First-principles data

* α-In2Se3/α-In2Se3 bilayer (top layer fourfold side down, bottom layer fourfold side up, stacking AcBbA BcCaB), anion sites in capitals, lowest plane first, at a biaxial strain of +1%: rev-vdW-DF2 with spin-orbit coupling (remark: not checked against measurements; a layer's own planes slip at some shifts, so it may keep its form only by symmetry) V_top − V_bottom (mean electrostatic potential at each layer's atoms) -6.6 mV
* 3R-type bilayer BN with stacking sequence Ab-Bc, anion sites in capitals, lowest plane first, at a biaxial strain of +4%: HSE06 on r2SCAN+rVV10 geometries (remark: not checked against measurements) V_top − V_bottom (mean electrostatic potential at each layer's atoms) 130.9 mV